Simulation summary

Q: What does rev-vdW-DF2 give for hexagonal ZnAgZr [P-62m] (+1.2% shear strain between [0001] and [1-100])?
A: The density of states within about 0.2 eV of the Fermi level is 0.808 states/eV per atom.

Q: What does hybrid DFT (HSE06) give for orthorhombic Pt2La3Ge2 [Immm]?
A: The density of states within about 0.2 eV of the Fermi level is 0.470 states/eV per atom.

Task: estimate the hybrid DFT (HSE06) result for orthorhombic In2IrBa [Cmcm].
Answer: density of states within about 0.2 eV of the Fermi level 0.422 states/eV per atom

Task: estimate the DFT (r2SCAN) result for tetragonal InAu2Sb [P4/mmm].
Answer: density of states within about 0.2 eV of the Fermi level 0.367 states/eV per atom and mean Fermi velocity 10.93 10⁵ m/s

Q: What does hybrid DFT (HSE06) give for tetragonal In4N2AsSb [P-4m2]?
A: The density of states within about 0.2 eV of the Fermi level is 0.165 states/eV per atom.

Task: estimate the TM result for tetragonal CdPt2Sc [P4/mmm] (at 10 GPa).
Answer: density of states within about 0.2 eV of the Fermi level 0.259 states/eV per atom and mean Fermi velocity 8.043 10⁵ m/s

Task: estimate the hybrid DFT (HSE06) result for tetragonal CoCaGe [P4/nmm] (at 3 GPa).
Answer: density of states within about 0.2 eV of the Fermi level 0.348 states/eV per atom

Q: What does r2SCAN+rVV10 give for RhCo7 [P-6m2]?
A: The density of states within about 0.2 eV of the Fermi level is 0.777 states/eV per atom, the spin polarisation near the Fermi level is -63.02 % and the largest spin moment on one atom is 1.933 μB.

Q: What does hybrid DFT (HSE06) give for orthorhombic NiLaO3 [Imma]?
A: The density of states within about 0.2 eV of the Fermi level is 0.186 states/eV per atom.

Q: What does DFT-LDA give for rhombohedral Al4PtCoRh2 [R-3m] (-2% biaxial strain in the (0001) plane)?
A: The density of states within about 0.2 eV of the Fermi level is 0.629 states/eV per atom, the spin polarisation near the Fermi level is 7.30 % and the largest spin moment on one atom is 0.344 μB.

Task: estimate the rMS-RPBEl result for TaAlGe [Cmcm] (on the lattice of HfAlGe).
Answer: density of states within about 0.2 eV of the Fermi level 0.320 states/eV per atom

Task: estimate the BEEF-vdW result for FeMn3Ni3 [R3m].
Answer: density of states within about 0.2 eV of the Fermi level 1.509 states/eV per atom

Q: What does hybrid DFT (HSE06) give for orthorhombic SnTi3 [Cmcm]?
A: The density of states within about 0.2 eV of the Fermi level is 0.538 states/eV per atom.

Task: estimate the rMS-RPBEl result for hexagonal CuBaSi [P63/mmc].
Answer: density of states within about 0.2 eV of the Fermi level 0.648 states/eV per atom

Task: estimate the optPBE-vdW result for tetragonal Fe3MnHf4 [P4/mmm] (at 4 GPa).
Answer: density of states within about 0.2 eV of the Fermi level 0.582 states/eV per atom and largest spin moment on one atom 0.004 μB

Task: estimate the hybrid DFT (HSE06) result for Ba2IrN6 [Fm-3m] (on the lattice of Ba2IrO6).
Answer: density of states within about 0.2 eV of the Fermi level 1.066 states/eV per atom

Q: What does DFT (r2SCAN) give for monoclinic Al3MgSr2 [Cm]?
A: The density of states within about 0.2 eV of the Fermi level is 0.424 states/eV per atom.

Q: What does hybrid DFT (HSE06) give for hexagonal SnSe [P63/mmc] (on the lattice of SnS)?
A: The density of states within about 0.2 eV of the Fermi level is 0.168 states/eV per atom and the mean Fermi velocity is 8.299 10⁵ m/s.

Q: What does BLYP give for monoclinic Ni2Ru3Mo5 [Cm] (at 10 GPa)?
A: The density of states within about 0.2 eV of the Fermi level is 0.919 states/eV per atom.

Task: estimate the DFT-LDA result for monoclinic Ni2PdNbSi4 [Pm] (on the lattice of HfPdNi2Si4).
Answer: density of states within about 0.2 eV of the Fermi level 0.377 states/eV per atom

Task: estimate the TM result for tetragonal Ag2CoSc3 [P4/mmm] (on the lattice of Sc3CoCu2).
Answer: density of states within about 0.2 eV of the Fermi level 0.797 states/eV per atom

Q: What does rev-vdW-DF2 give for rhombohedral CrP2Se6 [R3]?
A: The density of states within about 0.2 eV of the Fermi level is 0.481 states/eV per atom and the largest spin moment on one atom is 2.459 μB.

Task: estimate the WC result for cubic RuCoIrTi [F-43m].
Answer: density of states within about 0.2 eV of the Fermi level 1.712 states/eV per atom, mean Fermi velocity 1.858 10⁵ m/s, spin polarisation near the Fermi level -33.81 % and largest spin moment on one atom 1.577 μB

Q: What does DFT (PBEsol) give for orthorhombic MnCrV6 [Cmmm] (at 5 GPa)?
A: The density of states within about 0.2 eV of the Fermi level is 1.254 states/eV per atom.